Computed values

With r²SCAN, we obtain for Cd₃HgS₂Te₂ (space group P3m1, #156) a formation energy per atom of -0.53 eV atom⁻¹.
With r²SCAN, we obtain for Nb₃Ru (space group Immm, #71) an electrical resistivity at 300 K of 10.1 micro-ohm cm.
With PET-OMAD-S (machine-learned potential), we obtain for BaCaGaIr (space group R3m, #160) a formation energy per atom of -0.42 eV atom⁻¹.
Calculations on As₃Ga₃InN (space group Pm, #6) ((010) in-plane biaxial strain of +1%) with HSEsol yield a D(E) averaged from about 0.2 eV below to about 0.2 eV above EF of 0.019 states/eV per atom, a ΔE vs. the undeformed cell of 2.472 meV per atom and a mean biaxial stress (tension positive) of 1.937 GPa.